{"compound": "PdPt3", "space_group": "Pmmm", "method": "DFT-PBE", "density of states within about 0.2 eV of the Fermi level [states/eV per atom]": 1.792, "mean Fermi velocity [10⁵ m/s]": 3.056}
{"compound": "VTa2NbO8", "space_group": "Cmmm", "system": "-1% (010) biaxial strain", "method": "DFT-PBEsol", "longest distance from Ta to its first shell of neighbours [Å]": 2.056, "strain normal to the (010) plane [%]": 0.471}
{"compound": "ZnInGaTe4", "space_group": "C2", "system": "-3% (001) biaxial strain", "method": "DFT-r2SCAN", "hole mass (harmonic mean over directions) [m_e]": 0.228, "energy relative to the unstrained cell [meV/atom]": 14.95, "mean in-plane stress, positive in tension [GPa]": -2.497}
{"compound": "Mn6IrCoN2", "space_group": "Fm-3m", "method": "PBE+rVV10L", "density of states within about 0.2 eV of the Fermi level [states/eV per atom]": 1.248, "spin polarisation near the Fermi level [%]": 5.78, "largest spin moment on one atom [μB]": 1.913}